Simulation summary

1. the reaction Ta(NH3)Cp2* → Ta(NH3)(Cp)* + (Cp)* on N-terminated ε-TaN(10-11): harmonic transition-state theory on optB88-vdW//rev-vdW-DF2 (remark: the same calculation in rev-vdW-DF2 missed its lab check on barriers; a much lower path may exist; an earlier saddle may be higher; only an estimate, as no saddle converged) log10 of the forward rate constant in s⁻¹ (200 °C) 2.8, log10 of the forward rate constant in s⁻¹ (300 °C) 4.9, log10 of the forward rate constant in s⁻¹ (400 °C) 6.4, log10 of the backward rate constant in s⁻¹ (300 °C, per site at unit coverages) -1.5